| formula | space group | case | method | remark | result |
|---|---|---|---|---|---|
| tetragonal MgSnN2 (magnesium tin nitride) | #122 | - | r2SCAN+rVV10 | - | density ρ 5.13 g cm⁻³; energy relative to competing phases 21 meV atom⁻¹; cohesive energy Ec 4.24 eV/atom |
| orthorhombic CuBSe2 | #33 | (210) facet | r2SCAN meta-GGA | may be polar | surface formation energy 0.37 J/m2 |
| rhombohedral Ti4N3 | #166 | - | linear response in r2SCAN | - | λep 0.50 |
| tetragonal Cu2HgTiTe4 | #111 | (100) facet | r2SCAN meta-GGA | - | E_vac − E_VBM 4.86 eV |
| cubic Laves phase TaCr2 | - | - | r2SCAN+rVV10, from the Fermi surface | - | ⟨ħω_p⟩ 4.18 eV |
| YScSe2 | R3m | - | anisotropic Eliashberg theory in r2SCAN | - | anisotropic Eliashberg Tc with the r2SCAN functional (incl. SOC correction, if any) 0.0 K |
| trigonal Ni2Cr2Ge2O9 | #165 | (01-11) facet | r2SCAN+U | - | surface formation energy 1.62 J/m2 |
| rhombohedral TlHg3Cd3GeAs3S12 | #146 | - | r2SCAN+rVV10 | - | atomic volume 25.3 Å³ per atom |